{"formula": "amorphous InGaZnO4", "case": "O atom (bonded to 1 In, 1 Ga and 2 Zn; 3.85 Å from the defect) at interstitial H (charge -1; as a hydroxyl; nearest metals Zn at 2.4 Å, Zn at 2.5 Å, Ga at 2.5 Å, Ga at 2.5 Å and In at 2.8 Å)", "xc": "r2SCAN", "remark": "such values missed their lab check; a learned potential made the glass; metals trap two of the electrons, and in HSE06 such forms are almost never as stable as charge +1", "¹⁷O quadrupole coupling C_Q (eQV_zz/h) [MHz]": -2.89, "ηQ": 0.23}